compound  system  theory  remark  pre-reaction coadsorption energy of the two molecules (negative values indicate binding) [eV]
hydroxylated (101) face of α-cristobalite (SiO$_2$) bearing 4.9 Q³ silanols per nm²  etch step (*CH2)SiF2(CH3) + HF(g) + NH3(g) → *CH3 + NH3(g) + SiF3(CH3)(g) (HF breaking the last Si-C back bond, with NH3 as the proton's relay), 1.63 nm² surface cell  HSE06-D3(BJ)//r2SCAN+rVV10  not checked against measurements; a proton is already shared or passed in the adsorbed state  -1.66